gaseous MgCp(SiMe3), name: (cyclopentadienyl)(trimethylsilyl)magnesium by binary-encounter-Bethe (BEB) theory on Hartree-Fock orbitals with an ωB97M-V threshold (remark: not checked against measurements) => Maxwellian electron-impact ionization rate coefficient at T<sub>e</sub> = 2 eV 1.4e-15 m³/s, Maxwellian electron-impact ionization rate coefficient at T<sub>e</sub> = 3 eV 8.4e-15 m³/s, Maxwellian electron-impact ionization rate coefficient at T<sub>e</sub> = 5 eV 4.4e-14 m³/s, Maxwellian electron-impact ionization rate coefficient at T<sub>e</sub> = 10 eV 2e-13 m³/s